Computed values

Lu5Tc2O12 (space group #12) by r2SCAN → Lu 5d electron count per atom (filled states) 1.2, band center ε_5d − E_VBM of occupied Lu states -3.79 eV, Lu 4f electron count per atom (filled states) 14, band center ε_4f − E_VBM of occupied Lu states -2.82 eV, Tc 4d electron count per atom (filled states) 4.7, band center ε_4d − E_VBM of occupied Tc states -4.37 eV